First-principles data

Formula  Case  Method  Shortest centre–ligand Li–C bond distance [Å]  Longest center-to-ligand Li–C distance [Å]
gaseous Li(allyl)  name: (allyl)lithium  ωB97X-D3(BJ)  2.025  2.067